compound	symmetry	functional	density of states at the Fermi energy [per eV per atom]
NiAuZn6	C2/m, #12	r2SCAN meta-GGA	0.25
Sr2MgIn7	P-4m2, #115	r2SCAN meta-GGA	0.25
Cr2Rh3Ir3	Pmmm	r2SCAN meta-GGA	0.86
Sc3Cu4Zn2	C2/m, #12	r2SCAN meta-GGA	0.63